Computed values

tetragonal SrSc2O2(001) surface (I4/mmm) | r²SCAN+rVV10 | surface formation energy: 0.81 J/m2
ScZr2Ga2 (P4/mbm), (101) surface | DFT (r2SCAN) | surface formation energy: 1.90 J/m2
orthorhombic CaTi2O5(001) surface (Pmmn) | DFT (r2SCAN) | surface formation energy: 0.84 J/m2
1T-tantalum(IV) selenide(0001) surface (P-3m1) | vdW-DF-cx | surface formation energy: 0.22 J/m2